First-principles data

tetragonal Mo7Ti (#123), -2% biaxial strain in the (001) plane; PBEsol (remark: without LO-TO splitting); top optical phonon: 315 cm⁻¹
ZnZrRh (P4/nmm); HSEsol; calculated band gap: 0.00 eV